hexagonal Ca-Cu-Be compound CaCu4Be [P-6m2] was studied in r2SCAN, from the Fermi surface, where its mean free-carrier plasma frequency ω_pl equals 6.03 eV.
Within r2SCAN, from the Fermi surface, tetragonal PbY2O2 (lead yttrium oxide) [I4/mmm] is found to have a mean free-carrier plasma frequency ω_pl of 4.94 eV.
orthorhombic Y-Ir compound Y3Ir [Pnma] was studied in r2SCAN, from the Fermi surface, where its mean free-carrier plasma frequency ω_pl equals 1.72 eV.
Within r2SCAN+rVV10, from the Fermi surface, monoclinic thorium dicarbide [C2] is found to have a mean free-carrier plasma frequency ω_pl of 4.70 eV.
tetragonal Zr2P3S [P4/nmm] was studied in r2SCAN+rVV10, from the Fermi surface, where its mean free-carrier plasma frequency ω_pl equals 4.04 eV.
tetragonal ScZr2Te (scandium zirconium telluride) [I-4] was studied in r2SCAN, from the Fermi surface, where its mean free-carrier plasma frequency ω_pl equals 1.38 eV.
orthorhombic Y-Ir compound Y2Ir [Pnma] was studied in r2SCAN, from the Fermi surface, where its mean free-carrier plasma frequency ω_pl equals 2.64 eV.
Within r2SCAN+rVV10, from the Fermi surface, monoclinic NaGe6As6 [C2/m] is found to have a mean free-carrier plasma frequency ω_pl of 2.44 eV.
Within r2SCAN, from the Fermi surface, gamma-titanium monohydride [P42/mmc] is found to have a mean free-carrier plasma frequency ω_pl of 3.29 eV.
tetragonal Sc-Zr-Ga compound ScZr2Ga2 [P4/mbm] was studied in r2SCAN, from the Fermi surface, where its mean free-carrier plasma frequency ω_pl equals 2.52 eV.
TaPd [P4/nmm] was studied in r2SCAN, from the Fermi surface, where its mean free-carrier plasma frequency ω_pl equals 4.94 eV.
Within r2SCAN, from the Fermi surface, rhombohedral BaHf4S8 (barium hafnium sulfide) [R3m] is found to have a mean free-carrier plasma frequency ω_pl of 2.92 eV.
Within r2SCAN+rVV10, from the Fermi surface, rhombohedral La2H5 (lanthanum hydride) [R-3m] is found to have a mean free-carrier plasma frequency ω_pl of 2.10 eV.
Within r2SCAN+rVV10, from the Fermi surface, tetragonal NaLaRhH6 (sodium lanthanum rhodium hydride) [P42/mmc] is found to have a mean free-carrier plasma frequency ω_pl of 1.96 eV.
orthorhombic Th-Mn-Al compound ThMn2Al5 [Immm] was studied in r2SCAN, from the Fermi surface, where its mean free-carrier plasma frequency ω_pl equals 3.92 eV.
Within PBEsol, from the Fermi surface, hexagonal PrPt4B (praseodymium platinum boride) [P6/mmm] is found to have a mean free-carrier plasma frequency ω_pl of 3.83 eV.
Within a sum over the Fermi surface (r2SCAN on LDA's structure, without spin-orbit coupling), tetragonal Rh-Au-Cd compound RhAu3Cd4 [P4/mmm] is found to have a mean free-carrier plasma frequency ω_pl of 6.26 eV, a lowest Drude plasma frequency in any crystal direction of 4.79 eV, a maximum plasma frequency over all directions of 6.88 eV, an rms Fermi velocity of 9.45 10⁵ m/s, a ρλ figure of merit of 12.9 10⁻¹⁶ Ω m² and a best-axis ρλ product of 10.7 10⁻¹⁶ Ω m².
tetragonal Mg-Zr-Fe compound MgZr3Fe8 [P-4m2] was studied in r2SCAN, from the Fermi surface, where its mean free-carrier plasma frequency ω_pl equals 2.77 eV.
NdPt2Ge2 [I4/mmm] was studied in r2SCAN+rVV10, from the Fermi surface, where its mean free-carrier plasma frequency ω_pl equals 5.25 eV.
Within r2SCAN, from the Fermi surface, ScB [R-3m] is found to have a mean free-carrier plasma frequency ω_pl of 4.01 eV.
Within r2SCAN+rVV10, from the Fermi surface, CuTe2 [P-3m1] is found to have a mean free-carrier plasma frequency ω_pl of 7.47 eV.
Y3Ru2Si3 [Cmcm] was studied in r2SCAN, from the Fermi surface, where its mean free-carrier plasma frequency ω_pl equals 2.25 eV.
tetragonal Ba-Sn compound Ba5Sn3 [I4/mcm] was studied in r2SCAN, from the Fermi surface, where its mean free-carrier plasma frequency ω_pl equals 0.80 eV.
Within r2SCAN+rVV10, from the Fermi surface, trigonal Nb2PTe2 [P-3m1] is found to have a mean free-carrier plasma frequency ω_pl of 3.51 eV.
orthorhombic ordered CaGe0.5Si0.5 [Amm2] was studied in r2SCAN, from the Fermi surface, where its mean free-carrier plasma frequency ω_pl equals 2.75 eV.
orthorhombic Nb-Cu-Ga compound Nb6Cu4Ga3 [P212121] was studied in r2SCAN, from the Fermi surface, where its mean free-carrier plasma frequency ω_pl equals 1.24 eV.
D019 Fe3Sn was studied in r2SCAN, from the Fermi surface, where its mean free-carrier plasma frequency ω_pl equals 5.13 eV.
Within r2SCAN, from the Fermi surface, orthorhombic ScReB2 (scandium rhenium boride) [Pnma] is found to have a mean free-carrier plasma frequency ω_pl of 1.31 eV.
Within r2SCAN+rVV10, from the Fermi surface, tetragonal Pd3Se (palladium selenide) [I-42m] is found to have a mean free-carrier plasma frequency ω_pl of 2.02 eV.
Within r2SCAN+rVV10, from the Fermi surface, orthorhombic Y7C3OI6 [Pmma] is found to have a mean free-carrier plasma frequency ω_pl of 1.40 eV.
trigonal MoRh2B2 (molybdenum rhodium boride) [P31] was studied in r2SCAN, from the Fermi surface, where its mean free-carrier plasma frequency ω_pl equals 1.57 eV.
CsW4S8 [P-6m2] was studied in r2SCAN+rVV10, from the Fermi surface, where its mean free-carrier plasma frequency ω_pl equals 1.81 eV.